DFT results

* tetragonal Pd<sub>7</sub>SnP<sub>2</sub>Te<sub>2</sub> in I4/mmm, No. 139: r2SCAN bare plasma frequency ω<sub>pl</sub> 4.71 eV, rms band velocity at the Fermi level 6.70 ×10⁵ m/s, bulk resistivity × electron mean free path 17.4 ×10⁻¹⁶ Ω m², min. plasma freq. 1.02 eV, highest plasma frequency ω<sub>p</sub> in any direction 5.72 eV, best-axis ρλ 11.9 ×10⁻¹⁶ Ω m²
* monoclinic ScPaTe<sub>4</sub> in P2/m, No. 10: r2SCAN+rVV10 ⟨V<sub>Bader</sub>⟩(Sc) 11.9 Å³, ⟨V<sub>Bader</sub>⟩(Pa) 21.9 Å³, ⟨V<sub>Bader</sub>⟩(Te) 42.9 Å³
* rhombohedral AcURu<sub>2</sub> in R-3m, No. 166: r2SCAN DOS at E<sub>F</sub> with SOC 0.88 per eV per atom
* Na4TaNb3N8 in R-3m: HSE06 calculated band gap including spin-orbit coupling 1.89 eV